First-principles data

When (111) cleavage through a layer of substitutional La on Cu sites in Cu (Fm-3m) (Γ_La = 4.52 nm⁻² (1 per 4 primitive 2D cells), cell charge q = 0, cut between atomic planes spaced by 2.06 Å, post-cleavage state with La on the geometry-optimized surface) is calculated with r2SCAN, the electron work function (of the face with La) is 1.95 eV.

We ran PBEsol on the (523) surface plane of Mo (Im-3m) (unreconstructed (211) vicinal) (remark: not checked against measurements) and found that its electron work function is 4.24 eV. In the lab, Mo (Im-3m) shows a work function of 4.5 eV (polycrystal, Kelvin probe).

When the (10-15) surface plane of Ru (P6₃/mmc) (outer planes as cut: Ru/Ru/Ru/Ru at depths of 0.0/0.7/0.8/1.5 Å) is calculated with optB88-vdW//rev-vdW-DF2 (remark: not checked against measurements), the electron work function is 4.89 eV. Measurements on Ru (hcp, P63/mmc) find a work function of 4.71 eV (298 K).